Simulation summary

| Crystal | Symmetry | Functional | Result |
|---|---|---|---|
| monoclinic copper germanate | P21/c, no. 14 | r2SCAN+U | G 74 GPa; Young's modulus 194 GPa |
| LuNiO2 | I41/amd | r2SCAN+U | G 51 GPa; Young's modulus 137 GPa |
| cubic Cu3Ru4O12 | Im-3, no. 204 | r2SCAN+U | G 109 GPa; Young's modulus 283 GPa |
| tetragonal Co3Cu2H3 | I4/mmm, no. 139 | DFT-r2SCAN | G 75 GPa; Young's modulus 194 GPa |
| orthorhombic Mo3B | Cmcm, no. 63 | DFT-r2SCAN | G 118 GPa; Young's modulus 310 GPa |
| hexagonal Mn2BN | P63/mmc, no. 194 | DFT-r2SCAN | G 106 GPa; Young's modulus 254 GPa |
| Sb2O3 | P212121 | DFT-r2SCAN | G 18 GPa; Young's modulus 38 GPa |
| monoclinic Na7AgPd4Te7Se | Cm, no. 8 | r2SCAN+rVV10 | G 12 GPa |